| compound | symmetry | theory | result | experiment |
|---|---|---|---|---|
| GaCsPo₂ | C2/c | hybrid DFT (HSE06) | calculated smallest direct gap 1.28 eV; calculated band gap with SOC 0.62 eV | - |
| GaSeBr | R3m | HSE06+D3 | calculated smallest direct gap 2.72 eV; calculated band gap with SOC 2.53 eV; ρ_calc 4.77 g cm⁻³; energy relative to competing phases 14 meV atom⁻¹ | GaSeBr (phase not stated): density = 3.96 g/cm³ |
| PaLaO₄ | I4₁/amd | hybrid DFT (HSE06) | calculated smallest direct gap 4.66 eV; ρ_calc 8.68 g cm⁻³ | - |
| Ga₄Zn₃Ge₆N₁₄ | P3 | hybrid DFT (HSE06) | calculated smallest direct gap 3.38 eV | - |
| PdK₂Te₂ | Immm | r2SCAN+rVV10 | calculated smallest direct gap 1.32 eV | - |
| AcNaS₂ | R3̄m | hybrid DFT (HSE06) | calculated smallest direct gap 4.01 eV; calculated band gap with SOC 3.65 eV | - |
| Al₃CuP₂Se₂ | P4̄m2 | hybrid DFT (HSE06) | calculated smallest direct gap 1.90 eV; calculated band gap with SOC 1.86 eV | - |
| Ag3TaS4 | I-42m | hybrid DFT (HSE06) | calculated smallest direct gap 2.40 eV; calculated band gap with SOC 2.02 eV | - |